First-principles data

Crystal & Case & Theory & Remark & Shortest edge of the pseudocubic cell [Å] & Middle edge of the pseudocubic cell [Å] & Longest edge of the pseudocubic cell [Å] \\
\hline
tetragonal (P42/nmc) Hf0.5Zr0.5O2 with La on 6.25% of the cation sites and F on 3.12% of the anion sites & stress-free, one quasi-random Hf15Zr15La2O62F2 cell & DFT (LDA) & not checked against measurements & 5.054 & 5.077 & 5.133 \\
orthorhombic antipolar ZrO$_{2}$ (space group No. 61, Pbca) containing yttrium on 6.25% of its cation sites and charge-balancing oxygen vacancies on 1.56% of its O sites & clamped to the polar phase's (001) plane at -3% biaxial strain, in its own lowest orientation, one quasi-random Zr30Y2O63 cell & DFT (r2SCAN) & not checked against measurements & 4.935 & 5.137 & 5.332 \\
HfO$_{2}$:Ba (3.12 cat%) in the monoclinic P21/c phase with compensating V_O on 1.56% of sites & clamped to the polar phase's (001) plane at +2% biaxial strain, in its own lowest orientation, one quasi-random Hf31BaO63 cell & DFT (LDA) & not checked against measurements & 5.078 & 5.085 & 5.306 \\
orthorhombic antipolar Hf$_{0.5}$Zr$_{0.5}$O$_{2}$ (space group No. 61, Pbca) containing lanthanum on 6.25% of its cation sites and charge-balancing oxygen vacancies on 1.56% of its O sites & clamped to the polar phase's (001) plane at +3% biaxial strain, in its own lowest orientation, one quasi-random Hf15Zr15La2O63 cell & r2SCAN+rVV10 & not checked against measurements & 4.923 & 5.218 & 5.440 \\
Ta/N co-doped o-HfO$_{2}$ (nonpolar Pbcn, Ta on 12.5% of cation sites, N on 6.25% of anion sites) & stress-free, one quasi-random Hf28Ta4O60N4 cell & DFT (LDA) & not checked against measurements & 4.867 & 5.131 & 5.644 \\
Sb-doped tetragonal (P42/nmc) ZrO$_{2}$ with Sb on 12.5% of cation sites and compensating vacancies on 3.12% of O sites & stress-free, one quasi-random Zr28Sb4O62 cell & hybrid DFT (HSE06) & not checked against measurements; the tetragonal cell is distorted, and is tetragonal only on average & 5.091 & 5.128 & 5.254 \\
tetragonal HfO$_{2}$:Al,Ta (P42/nmc, 6.25% Al and 6.25% Ta relative to all cations) & clamped to the polar phase's (001) plane at +2% biaxial strain, in its own lowest orientation, one quasi-random Hf28Al2Ta2O64 cell & DFT (r2SCAN) & not checked against measurements; the tetragonal cell is distorted, and is tetragonal only on average & 5.032 & 5.091 & 5.362 \\
Si-alloyed polar Pca2₁ ZrO$_{2}$ with Si on 6.25% of cation sites & clamped to the polar phase's (001) plane at -2% biaxial strain, in its own lowest orientation, one quasi-random Zr30Si2O64 cell & DFT-PBEsol & not checked against measurements & 4.938 & 5.107 & 5.184 \\
substoichiometric antipolar Pbca Hf$_{0.5}$Zr$_{0.5}$O$_{2}$ missing 3.12% of its oxygen atoms, with the vacancies uncompensated & stress-free, one quasi-random Hf16Zr16O62 cell & DFT (LDA) & not checked against measurements & 4.969 & 4.994 & 5.194 \\
tetragonal (P42/nmc) HfO2 with Al on 12.5% of the cation sites and compensating vacancies on 3.12% of the O sites & clamped to the polar phase's (111) plane at -2% biaxial strain, in its own lowest orientation, one quasi-random Hf28Al4O62 cell & r2SCAN+rVV10 & not checked against measurements; the tetragonal cell is distorted, and is tetragonal only on average & 5.009 & 5.050 & 5.133 \\
tetragonal (P42/nmc) HfO$_{2}$ doped with 6.25 at.% Si (cation basis) & clamped to the polar phase's (111) plane at 0% biaxial strain, in its own lowest orientation, one quasi-random Hf30Si2O64 cell & DFT (LDA) & not checked against measurements; the tetragonal cell is distorted, and is tetragonal only on average & 5.007 & 5.024 & 5.145 \\
antipolar Pbca ZrO$_{2}$ doped with 12.5 cat.% Ge that successively fills adjacent cation planes perpendicular to the b axis of the polar phase & stress-free, Zr28Ge4O64 cell & DFT (r2SCAN) & not checked against measurements & 5.018 & 5.078 & 5.239 \\
antipolar Pbca phase of HfO$_{2}$ with 6.25% of the cations replaced by Gd, another 3.12% by Ce and 1.56% of the O atoms removed for charge compensation & stress-free, one quasi-random Hf29Gd2CeO63 cell & r2SCAN+rVV10 & not checked against measurements & 5.036 & 5.102 & 5.245 \\
HfO$_{2}$ with the monoclinic P21/c structure and 12.5% cationic substitution by Ti & clamped to the polar phase's (001) plane at 0% biaxial strain, in its own lowest orientation, one quasi-random Hf28Ti4O64 cell & r2SCAN+rVV10 & not checked against measurements & 4.978 & 5.212 & 5.212 \\
monoclinic (P21/c) Hf0.5Zr0.5O2 with Mg on 6.25% of the cation sites and compensating vacancies on 3.12% of the O sites & stress-free, one quasi-random Hf15Zr15Mg2O62 cell & DFT-PBEsol & not checked against measurements & 5.120 & 5.162 & 5.284 \\
ZrO$_{2}$ with the monoclinic P21/c structure and 6.25% cationic substitution by Ce & stress-free, one quasi-random Zr30Ce2O64 cell & DFT-PBEsol & - & 5.158 & 5.227 & 5.323 \\
tetragonal (P42/nmc) ZrO2 with Ga on 6.25% of the cation sites and compensating vacancies on 1.56% of the O sites & clamped to the polar phase's (001) plane at 0% biaxial strain, in its own lowest orientation, one quasi-random Zr30Ga2O63 cell & DFT-PBEsol & not checked against measurements & 5.041 & 5.055 & 5.247 \\
Er-doped tetragonal (P42/nmc) Hf$_{0.5}$Zr$_{0.5}$O$_{2}$ with Er on 6.25% of cation sites and compensating vacancies on 1.56% of O sites & clamped to the polar phase's (001) plane at -2% biaxial strain, in its own lowest orientation, one quasi-random Hf15Zr15Er2O63 cell & DFT-PBEsol & not checked against measurements & 4.948 & 5.117 & 5.147 \\
antipolar Pbca phase of ZrO$_{2}$ with 6.25% C substitution on the cation sublattice & stress-free, one quasi-random Zr30C2O64 cell & r2SCAN+rVV10 & not checked against measurements & 5.048 & 5.091 & 5.248 \\
Ba-doped tetragonal (P42/nmc) HfO$_{2}$ with Ba on 3.12% of cation sites and compensating vacancies on 1.56% of O sites & stress-free, one quasi-random Hf31BaO63 cell & r2SCAN+rVV10 & not checked against measurements; the tetragonal cell is distorted, and is tetragonal only on average & 5.091 & 5.103 & 5.128 \\
tetragonal (P42/nmc) HfO$_{2}$ doped with 6.25 at.% Ce (cation basis) & clamped to the polar phase's (111) plane at +2% biaxial strain, in its own lowest orientation, one quasi-random Hf30Ce2O64 cell & DFT (r2SCAN) & not checked against measurements; the tetragonal cell is distorted, and is tetragonal only on average & 5.098 & 5.132 & 5.240 \\
P21/c-ZrO$_{2}$ & clamped to the polar phase's (011) plane at -3% biaxial strain, in its own lowest orientation & DFT-PBEsol & not checked against measurements & 5.099 & 5.168 & 5.392 \\
monoclinic (P21/c) ZrO2 with C on 12.5% of the cation sites & stress-free, one quasi-random Zr28C4O64 cell & DFT (LDA) & not checked against measurements & 5.103 & 5.155 & 5.290 \\
antipolar orthorhombic (Pbca) ZrO2 with Bi on 12.5% of the cation sites and compensating vacancies on 3.12% of the O sites & stress-free, one quasi-random Zr28Bi4O62 cell & DFT-PBEsol & not checked against measurements & 5.077 & 5.145 & 5.286 \\